When an O atom (bonded to 4 In; 3.87 Å from the defect) at interstitial H (charge -1; as H on metal; nearest metals In at 1.7 Å, In at 2.0 Å, In at 3.1 Å, In at 3.5 Å and Ga at 3.7 Å) in a-In–Ga–Zn–O with cation ratio In:Ga:Zn = 10:1:1 is calculated with HSE06 on r²SCAN geometries (remark: such values missed their lab check; a learned potential made the glass; usually not the lowest form at this charge), the quadrupole coupling C_Q of ¹⁷O is 3.93 MHz.